Simulation summary

| Compound | Space group | Method | Volume [Å3/atom] |
|---|---|---|---|
| IrPd21Ge8Te6 | Cm | DFT (r2SCAN) | 17.6 |
| Ca₂LaReO₄(PO₄)₂ | I4₁/amd | DFT (r2SCAN) | 13.7 |
| tetragonal CsN₃ | - | r2SCAN+rVV10 | 21.0 |
| Ni3GaSi5 | Imm2 | DFT (r2SCAN) | 13.2 |
| RhIrGe₂ | Pmn2₁ | DFT (LDA) | 14.9 |
| Li₄Ca₃Si₂N₆ | P1̄ | DFT (r2SCAN) | 11.1 |
| Ag₂₀Bi₃TcOF₃₁ | Cm | DFT (r2SCAN) | 14.7 |
| BaLa₃Cu₂N₄ | Amm2 | DFT (r2SCAN) | 18.3 |
| Zn₂BeS₃ | Cmc2₁ | DFT (r2SCAN) | 17.8 |
| CuBe₂GaTe₄ | Pmn2₁ | r2SCAN+rVV10 | 24.6 |
| Ta4MoS2 | I4/mmm | r2SCAN+rVV10 | 16.6 |
| Si₂C₂O | R3̄m | DFT (r2SCAN) | 10.1 |